the TS of the protolysis NbBr₅(g) + HCOOH(g) → Nb(HCOO)Br₄(g) + HBr(g) (on the S = 0 spin surface) was studied in ωB97X-D3(BJ), where its r(Nb–Br) for the bond being broken equals 2.99 Å, its breaking-bond Nb-Br MBO equals 0.39, its r(H–O) for the bond being broken equals 3.89 Å, its breaking-bond H-O MBO equals 0.00, its forming Nb–O bond length equals 1.88 Å and its Nb–O Mayer bond order (forming bond) equals 1.01.

the gas-phase insertion NbBr5 + SiH2 → Nb(SiH2Br)Br4 was studied in ωB97X-D3(BJ), where its R_Nb–Br (reacting bond in reactant 1) equals 2.45 Å, its Mayer bond order (MBO) of the reactive Nb–Br bond in the first reactant equals 1.16 and its Hirshfeld atomic charge on niobium in reactant 1 equals 0.61 e.

the NbBr₅ + H → NbBr₄ + HBr abstraction transition state in the gas phase (doublet pathway) was studied in ωB97X-D3(BJ), where its r(Nb–Br) for the bond being broken equals 2.46 Å, its breaking-bond Nb-Br MBO equals 1.09, its forming H–Br bond length equals 2.29 Å and its H–Br Mayer bond order (forming bond) equals 0.10.

Within ωB97X-D3(BJ), the gas-phase ligand exchange NbBr5 + Al(CH3)3 → Nb(CH3)Br4 + Al(CH3)2Br is found to have a R_Nb–Br (reacting bond in reactant 1) of 2.45 Å, a Mayer bond order (MBO) of the reactive Nb–Br bond in the first reactant of 1.16, a Hirshfeld atomic charge on niobium in reactant 1 of 0.61 e, a length of the aluminum–carbon bond that reacts in the second reactant of 1.96 Å, an Al–C Mayer bond order in the second reactant (reacting bond) of 1.05 and a charge on the aluminum centre in the second reactant by Hirshfeld partitioning of 0.59 e.

the reactant complex of the gas-phase protolysis NbBr5 + HCOOH → Nb(HCOO)Br4 + HBr (singlet) was studied in ωB97X-D3(BJ), where its r_Nb–Br (bond cleaved in the reaction) equals 2.55 Å, its Nb-Br MBO (bond broken on reaction) equals 0.95, its r_H–O (bond cleaved in the reaction) equals 0.99 Å, its H-O MBO (bond broken on reaction) equals 0.87, its r_Nb–O (bond formed during the reaction) equals 2.26 Å and its Mayer bond order of the Nb–O bond formed in the reaction equals 0.31.